Simulation summary

At the a collision-limit estimate on ωB97M-V//PBE0-D3(BJ) level, the gas-phase reaction Co(thd)3 → Co(thd)2 + thd (thd: 2,2,6,6-tetramethyl-3,5-heptanedionato) (remark: not checked against measurements; the functionals disagree widely) shows a log10 of an upper bound on the high-pressure rate constant in s⁻¹ (200 °C) of -0.8, a log10 of an upper bound on the high-pressure rate constant in s⁻¹ (300 °C) of 3.5 and a log10 of an upper bound on the high-pressure rate constant in s⁻¹ (400 °C) of 6.5. At the PBE0-D3(BJ)//ωB97X-D3(BJ) level, the electron-induced dipolar dissociation of gaseous ReO2H into H⁻ and ReO2⁺ (remark: not checked against measurements; a ground state's spin is unsure) shows a thermochemical threshold energy at 0 K of 11.92 eV. According to r2SCAN+rVV10, the reaction C6H15OSi* + H* → C6H16OSi at a full inhibitor layer of butyl(dimethylamino)dimethylsilane (bound by SiMe2(nBu)(NMe2) + H* → SiC6H15* + C2H7N; 2.7 per nm²) on amorphous Al2O3 with 7.2 OH per nm² (1.11 nm² cell) (remark: this method missed its lab check on layers' densities and losses; one patch of a glass that a learned potential made; the slab has a lower form) has an activation barrier of 0.44 eV, a reaction energy (to the adsorbed products) of 0.30 eV, a reaction energy (to the separated products) of 1.52 eV and a desorption energy of the gaseous product of 1.22 eV. According to transition-state theory on PBEsol with r2SCAN+rVV10's prefactor, one adsorbed Cu atom at an A-type step (square microfacet) of Cu(111) with an alternating Cu–Ag step edge (remark: the same calculation in r2SCAN+rVV10 missed its lab check on barriers; the added element's arrangement is assumed) has a rate per path of hopping along the step's foot (25 °C) of 2.3e+07 s⁻¹, a rate per path of hopping along the step's foot (100 °C) of 2.4e+08 s⁻¹, a rate per path of hopping along the step's foot (250 °C) of 3.7e+09 s⁻¹ and a rate per path of hopping along the step's foot (400 °C) of 1.7e+10 s⁻¹. According to ωB97M-V/SMD//B3LYP-D4 with no outer waters, aqueous [Ce(OH)2(H2O)5]⁺ (distorted capped trigonal prismatic, doublet) has a HOMO energy of -8.102 eV, a LUMO energy (may be a diffuse state) of 0.303 eV, a continuum solvation energy of -512.0 kJ/mol and a dipole moment (about the center of mass) of 21.41 D. At the optB88-vdW//rev-vdW-DF2 level, CH3CH(a) → CH3(a) + CH(a), CoAl(110), Al/Co termination (remark: not checked against measurements) shows a reaction energy (each species adsorbed separately) of -0.18 eV. At the rev-vdW-DF2//r2SCAN+rVV10 level, the reaction Hf(NMe2)4 → Hf(NMe2)3* + NMe2* (Hf(NMe2)4 = tetrakis(dimethylamido)hafnium) at a full inhibitor layer of benzaldehyde (bound by benzaldehyde → C7H5O* + ½ H2; 2.0 per nm²) on bare W(110) (1.48 nm² cell) (remark: not checked against measurements; the inhibitors move aside, over an unknown barrier) shows a reaction energy (from the separated reactants to the adsorbed products) of -1.39 eV. At the optB88-vdW//rev-vdW-DF2 level, AlCl2I* dissociation to AlClI* + Cl* on the NiAl(110) surface exposing both Al and Ni (remark: the same calculation in rev-vdW-DF2 missed its lab check; a pose with a barely broken bond is lower) shows an activation barrier from the adsorbed reactant of 0.47 eV. According to optB88-vdW//rev-vdW-DF2, the elementary step CHCHCHCHCH* + O* → CHCHCHCHC* + OH* on Ru(10-11) (remark: not checked against measurements) has a reaction energy (each species adsorbed separately) of -0.09 eV. According to PBEsol on r2SCAN geometries, the intrinsic stacking fault on (111) in InP in F-43m (with 2×10²⁰ free holes per cm³) (remark: not checked against measurements) has a fault energy of 19.7 mJ/m². According to DFT (r2SCAN), an O atom (bonded to 2 Ga and 1 Zn; 3.46 Å from the defect) at interstitial H (charge -1; as H on metal; nearest metals Zn at 1.8 Å, In at 1.8 Å, Ga at 2.6 Å, Zn at 2.9 Å and Zn at 3.0 Å) in amorphous In-Ga-Zn oxide (In:Ga:Zn = 1:3:2) (remark: such values missed their lab check; a learned potential made the glass; usually not the lowest form at this charge) has a quadrupole coupling C_Q of ¹⁷O of -4.72 MHz and a field-gradient asymmetry η of 0.62. According to DFT (PBEsol), Gd,F-codoped monoclinic Hf0.5Zr0.5O2 (P21/c) with Gd on 3.12% of cation sites and F on 1.56% of anion sites (relaxed lattice parameters and positions (zero stress), one Zr16Hf15GdO63F SQS, no configurational averaging) has a mean static permittivity (at fixed strain) of 19.3, a lowest principal static permittivity (at fixed strain) of 15.9, a middle principal static permittivity (at fixed strain) of 20.2 and a highest principal static permittivity (at fixed strain) of 21.9. According to hybrid DFT (HSE06), the polar o-phase of HfO2 (Pca2_1) with Si substituting 3.12% of the cations and 1.56% of the O sites left vacant without charge compensation (relaxed lattice parameters and positions (zero stress), one Hf31SiO63 SQS, no configurational averaging) (remark: not checked against measurements) has a mean static permittivity (at fixed strain) of 21.6, a mean optical permittivity of 4.52, a static permittivity along the long axis a (at fixed strain) of 18.7, a static permittivity along b (at fixed strain) of 24.0 and a static permittivity along the polar axis c (at fixed strain) of 22.0. At the ωB97X-D3(BJ) level, the transition state for gas-phase ligand exchange between TaBr5 and AlH3 to give TaHBr4 and AlH2Br (step 2 of 2 on the singlet surface) shows a magnitude of the imaginary frequency of 142 cm-1, a Ta-Al distance (additional bond between the two reactants) of 3.12 Å, a Ta-Al Mayer bond order (additional bond between the two reactants) of 0.20, a Br-Al distance (additional bond between the two reactants) of 2.77 Å, a Br-Al Mayer bond order (additional bond between the two reactants) of 0.30 and a total Hirshfeld charge on the first reactant's atoms of 0.10 e. At the DFT (PBEsol) level, m-ZrO2 (P21/c) (in-plane cell vectors of the polar phase's (011) plane scaled by -2% biaxial strain, own orientation of lowest energy) (remark: not checked against measurements) shows a shortest edge of the pseudocubic cell of 5.146 Å, a middle edge of the pseudocubic cell of 5.152 Å and a longest edge of the pseudocubic cell of 5.393 Å. According to scalar-relativistic r2SCAN, the beryllium–iodine neutral-atom pair in isolation (zero of energy at infinitely separated atoms, lowest electronic state obtained) (remark: not checked against measurements) has an interaction energy (0.125 Å apart) of 9672.3 eV, an interaction energy (0.15 Å apart) of 7065.7 eV, an interaction energy (0.2 Å apart) of 4171.3 eV, an interaction energy (0.25 Å apart) of 2630.6 eV, an interaction energy (0.35 Å apart) of 1206.2 eV and an interaction energy (0.4 Å apart) of 872.2 eV. At the HSE06 on r2SCAN geometries level, an O atom (bonded to 4 Zn at 1.92 to 2.01 Å) in amorphous ternary oxide containing indium and zinc in a mole ratio of 1 to 3 (defect-free, melt-quenched sample 1) (remark: such values missed their lab check; a learned potential made the glass) shows a quadrupole coupling C_Q of ¹⁷O of 1.64 MHz. At the DFT (r2SCAN) level, As_Si-C_Si in Si (charge -1, C3v symmetry, atom: the defect's C, with 3 Si as neighbours) shows a single-atom (Einstein) wavenumber (stiffest axis, with all other atoms held) of 721 cm-1, a single-atom (Einstein) wavenumber (middle axis, with all other atoms held) of 704 cm-1 and a single-atom (Einstein) wavenumber (softest axis, with all other atoms held) of 305 cm-1. At the HISS level, N on O's site in amorphous In2O3 (at an O site originally bonded to In at 2.12 Å, In at 2.15 Å, In at 2.17 Å, In at 2.47 Å) (remark: a learned potential made the glass; not checked against measurements, and a related check on crystals missed; one site in one model) shows a reaction energy of filling the O vacancy (negative if favourable) (from ½N2, charge 0 when empty and -1 when filled, Fermi level at the conduction band minimum) of 0.34 eV and a reaction energy of filling the O vacancy (negative if favourable) (from ½N2, charge +2 when empty and -1 when filled, Fermi level at the conduction band minimum) of 0.52 eV. According to HSE06 on r2SCAN geometries, a Zn atom (bonded to 4 O; 2.96 Å from the defect) at an O vacancy holding one H (charge +1; as H on metal; the missing O was bonded to 2 Ga and 2 Zn; nearest metals Zn at 1.8 Å, Zn at 2.0 Å, Ga at 2.5 Å, Zn at 3.0 Å and Ga at 3.0 Å) in amorphous ternary oxide containing gallium and zinc in a mole ratio of 1 to 1 (remark: such values missed their lab check; a learned potential made the glass) has a quadrupole coupling C_Q of ⁶⁷Zn of -23.2 MHz. According to RPBE ΔSCF on r2SCAN+rVV10 geometries, a C atom (in CH3AlCl; bonded to 3 H and Al) of reacted AlMe2Cl (split into CH3AlCl (on Co and Si) and CH3 (on Si)) on clean Si-Co-Si trilayer-terminated CoSi2(111) (coverage = 0.91/nm2) (remark: not checked against measurements; other products may be lower) has a core-level C 1s binding-energy shift (relative to C bonded to 3 H and Al in gaseous AlMe2Cl, after adding the adsorbate-free surface's work function) of -1.39 eV. According to LAK, Ba5 Sn3 in I4/mcm, No. 140 (crystal structure from r2SCAN) (remark: its Fermi surface is small, so slight doping could change this greatly) has a mean Fermi velocity of 2.49 ×10⁵ m/s. At the rev-vdW-DF2 level, a single Sb-for-Ir substitution 0.6 Å under the terminating Si plane of IrSi(011) (b < a < c setting, Sb relaxes off-site) (remark: metastable, as the impurity lies lower away from the site) shows a height of Sb above the clean surface's top atoms of 0.94 Å, a displacement of Sb from the lattice site of 1.67 Å, a distance from Sb to the nearest Ir of 2.64 Å, a distance from Sb to the nearest Si of 2.82 Å, a Bader charge of Sb of 0.35 e and a largest displacement of a host atom of 0.40 Å. At the DFT (r2SCAN) level, an O atom (bonded to 2 In and 1 Ga; 3.67 Å from the defect) at an O vacancy holding one H (charge +1; as H on metal; the missing O was bonded to 1 Ga and 2 Zn; nearest metals Ga at 1.6 Å, Zn at 2.0 Å, Zn at 2.1 Å, Zn at 3.4 Å and Ga at 3.6 Å) in amorphous InGaZnO4 of low density (5.24 g/cm³) (remark: not checked against measurements; a learned potential made the glass; without the cell's charged background, about 0.2 eV higher per unit of positive charge; with the core hole its sign may differ) shows an initial-state O 1s binding-energy shift (relative to its element's mean in the defect-free film) of -0.56 eV and an initial-state O 1s binding-energy shift (relative to the same atom without the defect) of 0.06 eV.